First-principles data

r2SCANh predicts that orthorhombic CaOs₂O₆ (Pnma) has a magnetic moment of 0.00 μB/atom.
r2SCAN gives tetragonal Co₂NiAl₄ (P4/mmm) (remark: not an altermagnet) a spin polarisation of a current along its best direction of 0.00 %, a largest altermagnetic splitting of 0.00 eV and a mean altermagnetic splitting of 0.000 eV.
r2SCAN+rVV10 gives Cu2Zn3S4 (C2) an energy above competing phases of 24 meV/atom.
HSE06 predicts that ZnFe2S4 (Ama2) has a computed least direct gap of 1.69 eV, a density of 3.36 g/cm³ and an energy above competing phases of 92 meV/atom.
r2SCAN+rVV10 predicts that tetragonal Sr₃PbSe₄ (I4/mmm) has a volume of 30.1 Å³/atom.
r2SCAN predicts that MgMn3Ni4 (P4/mmm) has a magnetic moment of 1.84 μB/atom.
r2SCAN+U gives Cu5FeRh6O13 (P-6m2) (remark: the magnetic order is undecided) a magnetic moment of 0.00 μB/atom.
r2SCAN gives monoclinic La₂YRhO₆ (P2₁/c) a density of 6.82 g/cm³, an energy above competing phases of 32 meV/atom and a cohesive energy of 6.50 eV/atom.
r2SCAN predicts that monoclinic Nb₂FeCo (P2/c) has a density of 8.46 g/cm³, an energy above competing phases of 28 meV/atom, a cohesive energy of 5.65 eV/atom and a states at Fermi level of 0.80 per eV per atom.
r2SCAN predicts that monoclinic Sr₈Ru₄WTeO₂₄ (P2/m) has a bulk modulus of 122 GPa.
r2SCAN+rVV10 predicts that orthorhombic FeGeS₂ (C222) has a density of 3.82 g/cm³, an energy above competing phases of 33 meV/atom and a cohesive energy of 4.18 eV/atom.
r2SCAN+rVV10 predicts that In2SbTe5 (C2/m) has a formation energy of -0.24 eV/atom.